Calculated properties

AlBN2 (Pmn21, orthorhombic), at 4 GPa
functional: vdW-DF3-opt1
cell volume per atom: 8 Å³ per atom